Simulation summary

r2SCAN predicts that cubic ZrN (zirconium(III) nitride) [Fm-3m, #225] (in compression along [100], other stresses relaxed) has a true stress in compression at 12% strain of 123.3 GPa.